First-principles data

With r2SCAN, we obtain for PbNbS3 (Pc) (species: Li) a negative of the reaction energy with solid lithium of 2.50 eV per Li atom and a first-step mass gain due to Li uptake of 0.9 %. With r2SCAN, we obtain for lithium nitridoferrate(III) (Li3FeN2) (Cm) (species: Li) a negative of the reaction energy with solid lithium of 0.06 eV per Li atom and a first-step mass gain due to Li uptake of 19.9 %.